First-principles data

r²SCAN run on Fe6Al2PN [C2/m] finished: average distance from the Fe site to its first coordination shell = 2.067 Å
GGA-PBEsol run on ordered La2Fe2Al0.5Ga0.5 [C2] finished: average distance from the Fe site to its first coordination shell = 2.747 Å